First-principles data

## Zn$_{6}$Ag$_{2}$Cu (Cmmm)
DFT-r2SCAN results
orbital-resolved DOS at E$_{F}$ for Cu 3d (eV⁻¹ per Cu atom): 0.056
orbital-resolved DOS at E$_{F}$ for Ag 4d (eV⁻¹ per Ag atom): 0.041
orbital-resolved DOS at E$_{F}$ for Zn 3d (eV⁻¹ per Zn atom): 0.005

## SnPd$_{7}$Ge$_{2}$ (I4/mmm)
DFT-r2SCAN results
ε′(633 nm): -5.0
Im(ε) at 633 nm: 19

## GaY$_{2}$S (Cmcm)
DFT-r2SCAN results
number of 4d electrons per yttrium atom in filled states: 2.1
mean energy of the filled yttrium 4d states measured from the Fermi level: -2.65 eV
number of 4s electrons per gallium atom in filled states: 1.1
mean energy of the filled gallium 4s states measured from the Fermi level: -6.28 eV
number of 4p electrons per gallium atom in filled states: 2.4
mean energy of the filled gallium 4p states measured from the Fermi level: -1.91 eV

## Au$_{2}$AgSr$_{3}$ (Cmmm)
DFT-r2SCAN results
ε″ (interband, 3 eV): 5.7
ε″ (interband, 5 eV): 4.7

## MgTi2Se4 (C2/m)
DFT-r2SCAN results
Bader partial charge averaged over Mg sites: 1.68 e
Bader partial charge averaged over Ti sites: 1.59 e
Bader partial charge averaged over Se sites: -1.22 e

## Mn4Co8Al3Ge (R-3m)
DFT-r2SCAN results
orbital-resolved DOS at E$_{F}$ for Mn 3d (eV⁻¹ per Mn atom): 0.49
orbital-resolved DOS at E$_{F}$ for Co 3d (eV⁻¹ per Co atom): 0.47
orbital-resolved DOS at E$_{F}$ for Al 3p (eV⁻¹ per Al atom): 0.12
orbital-resolved DOS at E$_{F}$ for Ge 4s (eV⁻¹ per Ge atom): 0.012
orbital-resolved DOS at E$_{F}$ for Ge 4p (eV⁻¹ per Ge atom): 0.14

## Pm$_{2}$NdK$_{3}$Te$_{6}$ (C2/m)
r²SCAN+rVV10 results
m$_{e}$* (DOS): 1.3 m₀
conduction-band effective DOS at room temperature: 3.7e+19 per cm³
energy separation to the next conduction band: 0.26 eV
hole effective mass: 0.54 m₀
m*$_{DOS}$,h: 1.0 m₀
valence band effective density of states N$_{v}$ at room temperature: 2.6e+19 per cm³

## VZn$_{2}$N$_{3}$ (Cmc2$_{1}$)
DFT-r2SCAN results
effective mass of holes in the a direction: 0.69 m₀
hole mass along the b-axis: 1.7 m₀
m*$_{h}$,∥c: 2.4 m₀

## Cu$_{3}$Te$_{2}$ (P2$_{1}$/m)
DFT-r2SCAN results
ε′(633 nm): 8.2
Im(ε) at 633 nm: 4.5

## Ni3IrSi2 (Pmc21)
DFT-r2SCAN results
orbital-resolved DOS at E$_{F}$ for Ni 3d (eV⁻¹ per Ni atom): 0.27
orbital-resolved DOS at E$_{F}$ for Ir 5d (eV⁻¹ per Ir atom): 0.37
orbital-resolved DOS at E$_{F}$ for Si 3p (eV⁻¹ per Si atom): 0.13

## C$_{3}$H$_{8}$Cl$_{5}$N$_{2}$NaO$_{2}$Os (P-1)
r²SCAN+rVV10 results
atomization energy per atom with SOC: 4.00 eV per atom

## Am$_{3}$CeO$_{8}$ (R-3m)
DFT-r2SCAN results
saturation magnetization: 1.11 T
spin polarization at the Fermi level: 100 %

## CaLaRh2 (Fm-3m)
DFT-r2SCAN results
mean Bader atomic volume of calcium: 12.7 Å3
mean Bader atomic volume of lanthanum: 20.6 Å3
mean Bader atomic volume of rhodium: 25.7 Å3

## ScCuKS$_{3}$ (P2$_{1}$/m)
DFT-r2SCAN results
N(E$_{F}$): 0.56 per eV per atom

## Au$_{6}$Mg$_{12}$Ba (R-3m)
DFT-r2SCAN results
L* (CIELAB colour): 89
a* value: -1
color parameter b*: 1
C*: 2

## VNbP (Pnma)
DFT-r2SCAN results
reflectivity at 450 nm: 53 %
reflectivity at 550 nm: 56 %
reflectivity at 633 nm: 58 %
reflectivity at 650 nm: 59 %

## Bi$_{2}$GdO$_{4}$F (P4/mmm)
DFT-r2SCAN results
hole effective mass in the ab plane: 0.77 m₀

## ZrNiZn5 (P4/mmm)
DFT-r2SCAN results
G: 55.1 GPa
Young's modulus of elasticity: 142 GPa
lateral contraction ratio ν: 0.28
density ρ: 7.28 g cm⁻³
bulk modulus: 109 GPa
A$_{U}$: 0.97

## CuNa$_{3}$F$_{7}$ (Cm)
DFT-r2SCAN results
d$_{NN}$(Cu–F): 1.88 Å
d$_{NN}$(Na–F): 2.17 Å

## ordered Hf$_{0.8}$Ti$_{0.2}$Rh (P4/mmm)
DFT-r2SCAN results
ε″ (interband, 0.5 eV): 98
ε″ (interband, 0.75 eV): 32
ε″ (interband, 1 eV): 18
ε″ (interband, 1.25 eV): 11
ε″ (interband, 1.5 eV): 8.4
ε″ (interband, 2 eV): 7.6

## Y6Ru2Ga (Immm)
DFT-r2SCAN results
orbital-resolved DOS at E$_{F}$ for Y 4d (eV⁻¹ per Y atom): 0.85
orbital-resolved DOS at E$_{F}$ for Ru 4d (eV⁻¹ per Ru atom): 0.60
orbital-resolved DOS at E$_{F}$ for Ga 4s (eV⁻¹ per Ga atom): 0.037
orbital-resolved DOS at E$_{F}$ for Ga 4p (eV⁻¹ per Ga atom): 0.41

## Fe$_{2}$ScGe$_{2}$ (Pbcm)
DFT-r2SCAN results
d$_{NN}$(Fe–Ge): 2.32 Å
d$_{NN}$(Sc–Ge): 2.84 Å

## Na2ZnGe2S6 (Cc)
DFT-r2SCAN results
b-axis electron effective mass: 0.45 m₀
electron effective mass m$_{e}$* at 8° from a: 0.74 m₀
electron effective mass at 8° from the normal to the ab plane: 2.3 m₀

## AlIrNiY$_{2}$ (Imm2)
DFT-r2SCAN results
spectral extent of optical hyperbolicity: 0.00 eV
average interband ε₂ between 800 and 2500 nm: 32